Calculated properties

Within DFT-r2SCAN, CuP3O9 in P212121 is found to have a m(Cu) of 1.14 μ_B.
Within DFT-r2SCAN, Mg2Pt in I4/mcm, No. 140 is found to have a σ_abs/V for a small spherical nanoparticle in water at λ = 400–700 nm of 27 μm²/μm³ and a σ_abs/V for a small spherical nanoparticle in water at λ = 700–1350 nm of 5.9 μm²/μm³.
Within r2SCAN+U, La4Co3MnO12 in P-1 is found to have an absolute difference between majority- and minority-spin VBM energies of 0.33 eV and an onset of opposite-spin states above the bottom of the conduction band of 1.03 eV.
Ba2SrPt9 in R-3m, No. 166 was studied in DFT-r2SCAN, where its magnitude of the Sr quadrupole coupling constant equals 63.8 MHz and its frequency of the uppermost Sr NQR line equals 10.6 MHz.
Within r2SCAN+U, HfMoO4 in C2/m is found to have a ⟨q_Bader⟩(Hf) of 2.75 e, a ⟨q_Bader⟩(Mo) of 2.41 e and a ⟨q_Bader⟩(O) of -1.29 e.
Within DFT-r2SCAN, TiVMnCo in P4mm is found to have a volume per atom of 12.4 Å³/atom.
Within DFT-r2SCAN, YScMgAl in F-43m, No. 216 is found to have a lightness (L*) of 80, an a* (CIELAB colour) of 0.00, a CIELAB b* of 2 and a CIELAB chroma of 2.
Within r2SCAN+rVV10, C24H14N2 in P2_1, No. 4 is found to have a ΔE(VB1–VB2) of 0.00 eV.